DFT results

Experiment gives unstrained Ga2O3 (β, C2/m) a smallest direct gap of 4.9 eV (ARPES). At the GW (G0W0 from HSE06) level, Ga2O3 (gallium(III) oxide) [R-3, rhombohedral] (keeping the Al2O3 lattice) shows a calculated smallest direct gap of 7.178 eV.

According to LDA, Ca2Sr6N4Se [R3m, rhombohedral] has a calculated smallest direct gap of 0.314 eV.

According to HSE06, GaBAs2 [P3m1] (+2.4% biaxial strain in the (0001) plane) has a calculated smallest direct gap of 0.655 eV.

According to GW (G0W0 from r2SCAN), VRhSn [F-43m] has a calculated smallest direct gap of 1.425 eV.